Within detailed balance with unit sticking on rev-vdW-DF2, SiI$_3$OC(CH$_3$)(CHC(CH$_3$)(O)) on the Si-termination of CoSi$_2$(111) (remark: this method missed its lab check on binding energies; a lower, chelated state may have been missed) is found to have a log10 of the desorption rate constant in s⁻¹ at 200 °C of 5.9, a log10 of the desorption rate constant in s⁻¹ at 300 °C of 8.4 and a log10 of the desorption rate constant in s⁻¹ at 400 °C of 10.1. Within r²SCAN+rVV10, GaN (wurtzite), Sc content 25% of cation sites ((0001) thin film under +1% biaxial strain, one quasirandom Ga$_{36}$Sc$_{12}$N$_{48}$ supercell) (remark: this method missed its lab check) is found to have an electronic dielectric constant in the basal plane of 5.73 and a high-frequency dielectric constant parallel to the c axis of 5.86. Within PBEsol on r²SCAN geometries, Ti migration by the vacancy mechanism in Cu (Fm-3m) (on Cu's site, paired with a vacancy of Cu) (remark: the same calculation in r2SCAN missed its lab check on differences between solutes) is found to have an E$_a$ for diffusion, equilibrium c$_v$ of 1.94 eV and an activation energy of diffusion at a fixed vacancy concentration of 0.68 eV. 1,2,4-triazole adsorbed on α-cristobalite SiO2(101) with 2.4 OSiMe3 and 2.4 OH per nm² (molecular adsorption, coverage 0.61 nm⁻²) was studied in r²SCAN+rVV10 (remark: distant slab atoms move, so it may depend on the cell's size; one of several forms of this termination), where its Bader net charge on the adsorbed molecule or its fragments equals 0.03 e and its ΔE$_{vac}$ on adsorption equals 0.15 eV. Within ωB97M-V//ωB97X-D3(BJ), the gas-phase electron-impact dissociative ionization CH$_2$OH + e⁻ → OH⁺ + CH$_2$ + 2e⁻ (parent molecule: hydroxymethyl radical) (remark: not checked against measurements) is found to have a reaction threshold energy from thermochemistry at 0 K of 17.54 eV. Within scalar-relativistic ωB97M-V, an isolated pair of neutral Co and In atoms (lowest electronic state found, head-on collision, by centre-of-mass energy) (remark: not checked against measurements) is found to have an apsis of the collision at 1 eV of 1.982 Å, an apsis of the collision at 3 eV of 1.850 Å, an apsis of the collision at 10 eV of 1.619 Å, an apsis of the collision at 30 eV of 1.373 Å, an apsis of the collision at 100 eV of 1.097 Å and an apsis of the collision at 300 eV of 0.847 Å. the reaction SiICH3* → SiCH3* + I* on Si-terminated tetragonal MoSi2(112) was studied in harmonic transition-state theory on optB88-vdW//rev-vdW-DF2 (remark: the same calculation in rev-vdW-DF2 missed its lab check on barriers; the surface itself rearranges; the saddle is mainly another motion than the bond's breaking), where its log10 of the reverse reaction rate per site in s⁻¹ at unit coverages and 300 °C equals 8.9. An O atom (bonded to 1 In and 2 Ga; 3.44 Å from the defect) at an O vacancy holding one H (charge +1; as H on metal; the missing O was bonded to 1 In and 2 Ga; nearest metals Ga at 1.8 Å, In at 2.2 Å, Ga at 2.3 Å, Ga at 3.4 Å and Ga at 3.7 Å) in amorphous ternary oxide containing indium and gallium in a mole ratio of 1 to 5 was studied in HSE06 on r²SCAN geometries (remark: such values missed their lab check; a learned potential made the glass), where its ¹⁷O quadrupole coupling constant (C_Q) equals 4.85 MHz. Within RPBE//r²SCAN+rVV10, the reaction C4H9S* → C4H8 + SH* at a full inhibitor layer of butanethiol (bound by BuSH → C4H9S* + ½ H2; 5.9 per nm²) on pristine Mo(110) (surface cell area 1.54 nm²) (remark: r2SCAN+rVV10 missed its lab check on layers' densities and losses) is found to have a reaction energy with products adsorbed of 0.47 eV, a ΔE$_{rxn}$ (separated products) of -0.17 eV and a desorption energy of the gaseous by-product of -0.64 eV. Ga-doped rutile TiO$_2$ with 2 Ga replacing Ti and 1 O vacancy per 8 formula units (lowest-energy config. found, fully strained (110) epi film on IrO$_2$, SG P1) was studied in DD-PBE0 on r²SCAN+rVV10 geometries (remark: not checked against measurements; for one orientation of the dopants), where its theoretical band-gap energy equals 3.46 eV. Within DFT-LDA, wurtzite GaN with B on 25% of the cation sites (stress-free, one quasi-random Ga36B12N48 cell) (remark: not checked against measurements) is found to have a basal-plane static dielectric constant at fixed strain of 9.89 and an ε$_{33}$^S (static) of 12.17. An H atom (of a hydroxyl; nearest O at 0.977 and 2.25 Å; its O has Zn at 2.05 Å (which has 4 O), In at 2.11 Å (4 O)) at an O vacancy holding two H (charge +2; as one H on metal and a hydroxyl; the missing O was bonded to 4 In; nearest metals In at 1.9 Å, In at 2.2 Å, In at 2.3 Å, In at 2.3 Å and Zn at 3.5 Å) in amorphous ternary oxide containing indium and zinc in a mole ratio of 1 to 1 was studied in LAK on r²SCAN geometries (remark: such values missed their lab check, which had only other elements; a learned potential made the glass), where its ²H quadrupole coupling C_Q (eQV_zz/h) equals 0.263 MHz and its asymmetry parameter of the nuclear quadrupole interaction equals 0.04.